Relaxed structures from a DFT study of atomic Cl adsorbed on Si-terminated Mo3Si(110) precovered with 11.8 O per nm²

They can include metastable forms and reference structures, such as a clean host or a free molecule. Learned potentials proposed many of the starting structures, and made any amorphous part.

A slab (ClMo48O16Si24), relaxed in rev-vdW-DF2 with the first 32 atoms held:
89
Lattice="11.9807 0 0 -3.9936 11.2955 0 0 0 22.5" pbc="T T F"
Si 5.99 0 6
Si 9.984 1.412 6
Si 1.997 2.824 6
Si 5.99 4.236 6
Si -1.997 5.648 6
Si 1.997 7.06 6
Si 5.99 8.472 6
Si -1.997 9.884 6
Mo 0.499 0.706 6.865
Mo 3.494 0.706 6.865
Mo -0.499 3.53 6.865
Mo 8.486 3.53 6.865
Mo 4.493 6.354 6.865
Mo 7.488 6.354 6.865
Mo 0.499 9.178 6.865
Mo 3.494 9.178 6.865
Mo 7.987 0.706 7.729
Mo 5.99 2.118 7.729
Mo 3.994 3.53 7.729
Mo 1.997 4.942 7.729
Mo 0 6.354 7.729
Mo -1.997 7.766 7.729
Mo 7.987 9.178 7.729
Mo 5.99 10.589 7.729
Mo 1.498 2.118 8.594
Mo 10.483 2.118 8.594
Mo 6.489 4.942 8.594
Mo 9.485 4.942 8.594
Mo 2.496 7.766 8.594
Mo 5.491 7.766 8.594
Mo -1.498 10.589 8.594
Mo 1.498 10.589 8.594
Si 0.043 4.228 9.426
Si 0.034 0.037 9.505
Si 3.95 1.415 9.465
Si 7.936 2.824 9.456
Si 4.01 5.672 9.481
Si 7.988 7.051 9.48
Si -0.033 8.421 9.468
Si 4.029 9.883 9.451
Mo 6.491 0.745 10.333
Mo 9.41 0.664 10.342
Mo 5.43 3.501 10.29
Mo 2.557 3.59 10.334
Mo -1.478 6.373 10.345
Mo 6.537 9.251 10.338
Mo 1.473 6.297 10.37
Mo -2.517 9.126 10.368
Mo 9.973 3.497 10.995
Mo 1.995 9.203 10.967
Mo -0.028 10.528 11.069
Mo 0.008 2.123 11.211
Mo 7.994 4.896 11.21
Mo 6.019 6.365 11.18
Mo 3.97 7.777 11.185
Mo 2.036 0.623 11.402
Mo 0.38 4.869 12.023
Mo 4.566 1.989 12.052
Mo 8.541 7.613 12.112
Mo 7.48 10.712 12.143
Mo 7.288 2.042 12.182
Mo 3.556 5.164 12.212
Mo -0.498 7.661 12.205
Mo 4.535 10.693 12.191
Si 2.036 3.054 12.721
Si 5.952 4.193 12.7
Si 5.973 8.618 12.692
O 11.329 1.304 13.13
O 8.651 5.707 13.12
Si 9.899 2.15 13.174
Si 9.978 4.741 13.238
O 3.478 7.087 13.208
O 6.639 7.211 13.173
O -2.683 10.945 13.166
O 2.827 1.736 13.278
Si 2.235 8.192 13.25
Si -1.37 9.933 13.282
Si 1.244 10.754 13.38
O 5.762 1.031 13.529
O 8.645 1.089 13.512
O -0.717 5.742 13.517
O 1.984 4.496 13.556
O -1.994 8.418 13.581
O 6.054 9.978 13.637
O 0.827 7.646 13.776
O 2.501 9.739 13.927
O 9.895 3.427 14.271
O -0.146 10.445 14.289
Cl 4.977 4.761 14.527

A slab (ClMo48O16Si24), relaxed in rev-vdW-DF2 with the first 32 atoms held:
89
Lattice="11.9807 0 0 -3.9936 11.2955 0 0 0 22.5" pbc="T T F"
Si 5.99 0 6
Si 9.984 1.412 6
Si 1.997 2.824 6
Si 5.99 4.236 6
Si -1.997 5.648 6
Si 1.997 7.06 6
Si 5.99 8.472 6
Si -1.997 9.884 6
Mo 0.499 0.706 6.865
Mo 3.494 0.706 6.865
Mo -0.499 3.53 6.865
Mo 8.486 3.53 6.865
Mo 4.493 6.354 6.865
Mo 7.488 6.354 6.865
Mo 0.499 9.178 6.865
Mo 3.494 9.178 6.865
Mo 7.987 0.706 7.729
Mo 5.99 2.118 7.729
Mo 3.994 3.53 7.729
Mo 1.997 4.942 7.729
Mo 0 6.354 7.729
Mo -1.997 7.766 7.729
Mo 7.987 9.178 7.729
Mo 5.99 10.589 7.729
Mo 1.498 2.118 8.594
Mo 10.483 2.118 8.594
Mo 6.489 4.942 8.594
Mo 9.485 4.942 8.594
Mo 2.496 7.766 8.594
Mo 5.491 7.766 8.594
Mo -1.498 10.589 8.594
Mo 1.498 10.589 8.594
Si 0.034 4.225 9.431
Si 0.038 0.013 9.497
Si 3.952 1.446 9.46
Si 7.952 2.826 9.459
Si 3.999 5.66 9.461
Si 7.994 7.067 9.486
Si 0.005 8.435 9.475
Si 3.993 9.878 9.496
Mo 9.419 0.664 10.347
Mo 6.482 0.797 10.341
Mo 5.433 3.517 10.295
Mo 2.521 3.575 10.321
Mo 1.462 6.308 10.305
Mo -1.467 6.379 10.334
Mo 6.515 9.233 10.341
Mo -2.505 9.13 10.385
Mo 10.02 3.491 11.01
Mo 0.024 10.6 10.98
Mo 0.019 2.066 11.228
Mo 8.059 4.899 11.196
Mo 6.039 6.296 11.178
Mo 4.011 7.691 11.192
Mo 2.026 9.265 11.184
Mo 2.062 0.569 11.393
Mo 4.52 2.113 12.134
Mo 0.434 4.936 12.053
Mo 8.525 7.586 12.118
Mo 7.478 10.662 12.134
Mo 7.376 2.069 12.176
Mo 3.56 4.97 12.159
Mo -0.552 7.579 12.201
Mo 4.471 10.619 12.162
Si 1.91 2.936 12.726
Si 6.076 4.19 12.737
Si 1.865 7.215 12.702
Si 5.938 8.542 12.709
O 8.702 5.682 13.111
O -2.582 10.853 13.101
O 11.347 1.238 13.156
Si 9.936 2.116 13.183
O 3.416 6.839 13.194
O 6.689 7.18 13.212
O 2.609 9.997 13.188
Si 1.211 10.91 13.22
O 2.788 1.661 13.262
Si 10.047 4.743 13.276
O 8.653 1.081 13.501
O 5.745 1.164 13.547
O 4.67 3.849 13.577
O 1.956 4.36 13.57
O -0.706 5.797 13.623
O -1.888 8.397 13.573
O 6.018 9.928 13.613
Si -1.643 9.941 14.115
O -0.039 10.366 14.198
O 9.944 3.403 14.275
Cl -2.414 10.105 15.984

A slab (ClMo48O16Si24), relaxed in rev-vdW-DF2 with the first 32 atoms held:
89
Lattice="11.9807 0 0 -3.9936 11.2955 0 0 0 22.5" pbc="T T F"
Si 5.99 0 6
Si 9.984 1.412 6
Si 1.997 2.824 6
Si 5.99 4.236 6
Si -1.997 5.648 6
Si 1.997 7.06 6
Si 5.99 8.472 6
Si -1.997 9.884 6
Mo 0.499 0.706 6.865
Mo 3.494 0.706 6.865
Mo -0.499 3.53 6.865
Mo 8.486 3.53 6.865
Mo 4.493 6.354 6.865
Mo 7.488 6.354 6.865
Mo 0.499 9.178 6.865
Mo 3.494 9.178 6.865
Mo 7.987 0.706 7.729
Mo 5.99 2.118 7.729
Mo 3.994 3.53 7.729
Mo 1.997 4.942 7.729
Mo 0 6.354 7.729
Mo -1.997 7.766 7.729
Mo 7.987 9.178 7.729
Mo 5.99 10.589 7.729
Mo 1.498 2.118 8.594
Mo 10.483 2.118 8.594
Mo 6.489 4.942 8.594
Mo 9.485 4.942 8.594
Mo 2.496 7.766 8.594
Mo 5.491 7.766 8.594
Mo -1.498 10.589 8.594
Mo 1.498 10.589 8.594
Si 0.043 4.227 9.421
Si 0.028 0.024 9.495
Si 3.953 1.434 9.478
Si 7.946 2.815 9.461
Si 3.998 5.66 9.46
Si 7.98 7.059 9.481
Si 0.012 8.441 9.469
Si 3.991 9.89 9.501
Mo 5.432 3.517 10.297
Mo 2.519 3.575 10.324
Mo 1.457 6.308 10.304
Mo -1.475 6.395 10.332
Mo 6.512 9.244 10.341
Mo 9.414 0.679 10.353
Mo 6.462 0.797 10.35
Mo -2.523 9.123 10.37
Mo 10.036 3.538 10.961
Mo -0.025 10.555 11.027
Mo 8.072 4.893 11.19
Mo 6.03 6.299 11.18
Mo 4.005 7.698 11.189
Mo 2.032 9.26 11.193
Mo -0.053 2.106 11.251
Mo 2.004 0.631 11.357
Mo 4.518 2.116 12.133
Mo 0.426 4.939 12.06
Mo 8.511 7.598 12.113
Mo 7.452 10.687 12.135
Mo 7.397 2.091 12.162
Mo 3.558 4.976 12.158
Mo -0.564 7.56 12.223
Mo 4.439 10.632 12.158
Si 1.889 2.96 12.732
Si 6.081 4.194 12.736
Si 1.859 7.205 12.701
Si 5.924 8.559 12.701
O 11.223 1.329 13.109
O 8.682 5.701 13.106
O 2.778 1.685 13.243
Si 10.001 4.713 13.231
O 3.413 6.841 13.194
O 6.678 7.199 13.206
Si -1.329 9.958 13.232
O 2.587 10.008 13.193
O -2.684 10.929 13.154
Si 1.215 10.953 13.262
O 8.602 1.102 13.508
O 5.747 1.199 13.571
O 4.669 3.845 13.566
O 1.969 4.38 13.581
O -0.748 5.775 13.602
O -1.939 8.44 13.574
O 5.997 9.945 13.609
Si 9.993 1.781 14.112
O -0.053 10.414 14.241
O 9.869 3.425 14.275
Cl 10.344 1.048 15.967

A slab (ClMo48O16Si24), relaxed in rev-vdW-DF2 with the first 32 atoms held:
89
Lattice="11.9807 0 0 -3.9936 11.2955 0 0 0 22.5" pbc="T T F"
Si 5.99 0 6
Si 9.984 1.412 6
Si 1.997 2.824 6
Si 5.99 4.236 6
Si -1.997 5.648 6
Si 1.997 7.06 6
Si 5.99 8.472 6
Si -1.997 9.884 6
Mo 0.499 0.706 6.865
Mo 3.494 0.706 6.865
Mo -0.499 3.53 6.865
Mo 8.486 3.53 6.865
Mo 4.493 6.354 6.865
Mo 7.488 6.354 6.865
Mo 0.499 9.178 6.865
Mo 3.494 9.178 6.865
Mo 7.987 0.706 7.729
Mo 5.99 2.118 7.729
Mo 3.994 3.53 7.729
Mo 1.997 4.942 7.729
Mo 0 6.354 7.729
Mo -1.997 7.766 7.729
Mo 7.987 9.178 7.729
Mo 5.99 10.589 7.729
Mo 1.498 2.118 8.594
Mo 10.483 2.118 8.594
Mo 6.489 4.942 8.594
Mo 9.485 4.942 8.594
Mo 2.496 7.766 8.594
Mo 5.491 7.766 8.594
Mo -1.498 10.589 8.594
Mo 1.498 10.589 8.594
Si 7.948 2.833 9.448
Si 0.038 4.233 9.42
Si 3.986 5.676 9.441
Si 0.013 8.431 9.439
Si 0.025 0.032 9.491
Si 3.957 1.436 9.472
Si 7.993 7.047 9.472
Si 4.008 9.878 9.456
Mo 9.414 0.656 10.337
Mo 6.488 0.796 10.321
Mo 5.441 3.541 10.278
Mo 2.52 3.582 10.333
Mo -2.559 9.141 10.343
Mo 6.527 9.239 10.331
Mo 1.448 6.308 10.423
Mo -1.464 6.402 10.352
Mo 9.974 3.486 11.014
Mo -0.046 10.532 11.022
Mo 2.069 9.285 11.105
Mo -0.023 2.102 11.242
Mo 8.022 4.887 11.221
Mo 6.054 6.314 11.191
Mo 4.04 7.735 11.152
Mo 2.016 0.658 11.379
Mo 4.563 2.09 12.04
Mo 0.259 4.786 12.065
Mo 3.611 5.021 12.112
Mo 8.578 7.636 12.117
Mo -0.519 7.919 12.062
Mo 4.428 10.586 12.117
Mo 7.472 10.665 12.135
Mo 7.267 2.072 12.173
Si 1.909 7.168 12.734
Si 5.947 8.566 12.694
Si 1.994 3.059 12.785
Si 5.939 4.245 12.853
O 11.258 1.24 13.13
O 8.759 5.69 13.129
O 2.565 9.97 13.145
O 2.825 1.703 13.196
Si 9.8 2.026 13.17
O 3.479 6.896 13.157
O 6.71 7.198 13.162
O -2.679 10.965 13.173
Si -1.338 10.01 13.318
Si 1.199 10.918 13.253
Si 9.958 4.588 13.355
O 8.529 0.982 13.466
O 5.735 1.176 13.533
O -1.93 8.459 13.56
O 6.017 9.945 13.602
O 2.355 4.408 13.668
O 0.733 7.667 13.705
O -0.575 5.253 13.763
O 9.687 3.247 14.308
O -0.064 10.491 14.288
Cl 6.228 4.484 14.893

A slab (ClMo48O16Si24), relaxed in rev-vdW-DF2 with the first 32 atoms held:
89
Lattice="11.9807 0 0 -3.9936 11.2955 0 0 0 22.5" pbc="T T F"
Si 5.99 0 6
Si 9.984 1.412 6
Si 1.997 2.824 6
Si 5.99 4.236 6
Si -1.997 5.648 6
Si 1.997 7.06 6
Si 5.99 8.472 6
Si -1.997 9.884 6
Mo 0.499 0.706 6.865
Mo 3.494 0.706 6.865
Mo -0.499 3.53 6.865
Mo 8.486 3.53 6.865
Mo 4.493 6.354 6.865
Mo 7.488 6.354 6.865
Mo 0.499 9.178 6.865
Mo 3.494 9.178 6.865
Mo 7.987 0.706 7.729
Mo 5.99 2.118 7.729
Mo 3.994 3.53 7.729
Mo 1.997 4.942 7.729
Mo 0 6.354 7.729
Mo -1.997 7.766 7.729
Mo 7.987 9.178 7.729
Mo 5.99 10.589 7.729
Mo 1.498 2.118 8.594
Mo 10.483 2.118 8.594
Mo 6.489 4.942 8.594
Mo 9.485 4.942 8.594
Mo 2.496 7.766 8.594
Mo 5.491 7.766 8.594
Mo -1.498 10.589 8.594
Mo 1.498 10.589 8.594
Si 7.94 2.819 9.437
Si 0.039 4.229 9.42
Si 0.015 0.014 9.477
Si 3.979 1.444 9.48
Si 4.016 5.657 9.477
Si 7.962 7.065 9.477
Si 0.022 8.448 9.462
Si 3.989 9.892 9.497
Mo 9.43 0.677 10.339
Mo 2.525 3.586 10.282
Mo 1.457 6.314 10.303
Mo -1.46 6.406 10.319
Mo 6.51 9.248 10.342
Mo 6.485 0.799 10.363
Mo 5.431 3.507 10.392
Mo -2.522 9.119 10.361
Mo 10.034 3.524 10.954
Mo -0.023 10.566 11.025
Mo 8.115 4.947 11.124
Mo 1.994 0.648 11.246
Mo -0.033 2.103 11.217
Mo 6.024 6.293 11.226
Mo 3.995 7.71 11.208
Mo 2.036 9.302 11.215
Mo 7.664 2.18 12.076
Mo 0.474 4.89 12.053
Mo 8.515 7.614 12.099
Mo 7.473 10.72 12.12
Mo 4.385 2.083 12.197
Mo 3.481 4.988 12.154
Mo -0.566 7.543 12.222
Mo 4.453 10.718 12.187
Si 2.022 2.81 12.698
Si 1.858 7.228 12.706
Si 5.924 8.588 12.703
Si 6.005 4.241 12.824
O 11.248 1.343 13.084
O 8.704 5.717 13.059
Si 10.013 4.713 13.221
O 3.403 6.847 13.214
O 6.678 7.222 13.202
Si -1.377 9.934 13.207
O 2.54 10.112 13.205
O -2.632 11.02 13.153
Si 1.095 10.936 13.313
O 8.652 1.12 13.543
O 1.896 4.263 13.544
O 7.23 3.477 13.571
O 4.571 3.881 13.582
O -0.73 5.778 13.566
O -2.001 8.423 13.551
O 5.999 9.965 13.616
O 5.345 1.21 13.709
Si 10.054 1.804 14.132
O 9.989 3.446 14.291
O -0.134 10.3 14.271
Cl 10.447 1.055 15.97

A slab (Mo48O16Si24), relaxed in rev-vdW-DF2 with the first 32 atoms held:
88
Lattice="11.9807 0 0 -3.9936 11.2955 0 0 0 22.5" pbc="T T F"
Si 5.99 0 6
Si 9.984 1.412 6
Si 1.997 2.824 6
Si 5.99 4.236 6
Si -1.997 5.648 6
Si 1.997 7.06 6
Si 5.99 8.472 6
Si -1.997 9.884 6
Mo 0.499 0.706 6.865
Mo 3.494 0.706 6.865
Mo -0.499 3.53 6.865
Mo 8.486 3.53 6.865
Mo 4.493 6.354 6.865
Mo 7.488 6.354 6.865
Mo 0.499 9.178 6.865
Mo 3.494 9.178 6.865
Mo 7.987 0.706 7.729
Mo 5.99 2.118 7.729
Mo 3.994 3.53 7.729
Mo 1.997 4.942 7.729
Mo 0 6.354 7.729
Mo -1.997 7.766 7.729
Mo 7.987 9.178 7.729
Mo 5.99 10.589 7.729
Mo 1.498 2.118 8.594
Mo 10.483 2.118 8.594
Mo 6.489 4.942 8.594
Mo 9.485 4.942 8.594
Mo 2.496 7.766 8.594
Mo 5.491 7.766 8.594
Mo -1.498 10.589 8.594
Mo 1.498 10.589 8.594
Si 0.032 4.226 9.431
Si 0.029 0.015 9.492
Si 3.957 1.433 9.474
Si 7.949 2.824 9.458
Si 4 5.661 9.46
Si 7.982 7.063 9.477
Si 0.013 8.438 9.466
Si 3.995 9.88 9.492
Mo 9.418 0.668 10.347
Mo 6.473 0.79 10.341
Mo 5.436 3.518 10.296
Mo 2.521 3.573 10.321
Mo 1.462 6.307 10.303
Mo -1.476 6.387 10.331
Mo 6.516 9.24 10.346
Mo -2.52 9.124 10.371
Mo 10.008 3.499 11.008
Mo -0.006 10.548 11.028
Mo -0.004 2.084 11.23
Mo 8.056 4.91 11.192
Mo 6.037 6.298 11.181
Mo 4.013 7.697 11.192
Mo 2.047 9.257 11.189
Mo 2.029 0.614 11.354
Mo 0.439 4.934 12.048
Mo 4.517 2.117 12.13
Mo 8.524 7.605 12.121
Mo 7.477 10.673 12.145
Mo 7.374 2.076 12.169
Mo 3.562 4.972 12.154
Mo -0.555 7.566 12.211
Mo 4.465 10.634 12.163
Si 1.897 2.951 12.729
Si 6.077 4.196 12.742
Si 1.868 7.21 12.702
Si 5.932 8.554 12.71
O 8.694 5.699 13.108
O -2.645 10.911 13.144
O 11.326 1.262 13.153
O 2.786 1.681 13.248
Si 9.916 2.136 13.192
O 3.42 6.835 13.194
O 6.688 7.194 13.209
Si -1.292 9.944 13.241
O 2.612 10.008 13.192
Si 10.038 4.76 13.265
Si 1.239 10.949 13.254
O 8.642 1.093 13.508
O 5.776 1.202 13.55
O 4.664 3.842 13.567
O 1.96 4.375 13.572
O -0.714 5.82 13.604
O -1.917 8.433 13.582
O 6.013 9.939 13.614
O -0.02 10.416 14.245
O 9.936 3.429 14.277
